{"compound": "Nb3HfN4", "space_group": "P-6m2", "method": "PET-OMAD-S (machine-learned potential)", "minimum optical phonon frequency ω_min at the Γ point (imaginary modes negative) [cm-1]": 100.2}
{"compound": "zinc-blende ZnO", "system": "shear strain of +5.4% between the [001] and [110] directions", "method": "MACE-MPA-0 (machine-learned potential)", "minimum optical phonon frequency ω_min at the Γ point (imaginary modes negative) [cm-1]": 353.7}
{"compound": "Cu2Ni2Mn", "space_group": "I4/mmm", "method": "PET-OMat-S (machine-learned potential)", "minimum optical phonon frequency ω_min at the Γ point (imaginary modes negative) [cm-1]": 121.6}
{"compound": "Sn2AlAu", "space_group": "P-3m1", "method": "PET-MAD-S 1.6 (machine-learned potential)", "minimum optical phonon frequency ω_min at the Γ point (imaginary modes negative) [cm-1]": 80.42}
{"compound": "Mg6AuCu", "space_group": "P4/mmm", "method": "PET-OMat-S (machine-learned potential)", "minimum optical phonon frequency ω_min at the Γ point (imaginary modes negative) [cm-1]": 60.42}
{"compound": "FeNbSb", "space_group": "F-43m", "method": "PET-OMat-S (machine-learned potential)", "minimum optical phonon frequency ω_min at the Γ point (imaginary modes negative) [cm-1]": 204.7}
{"compound": "Al3Ga3As5Sb", "space_group": "P3m1", "method": "PET-OMat-S (machine-learned potential)", "minimum optical phonon frequency ω_min at the Γ point (imaginary modes negative) [cm-1]": 37.55}
{"compound": "Ga6HfNb", "space_group": "C2/m", "method": "PET-MAD-S 1.6 (machine-learned potential)", "minimum optical phonon frequency ω_min at the Γ point (imaginary modes negative) [cm-1]": 73.80}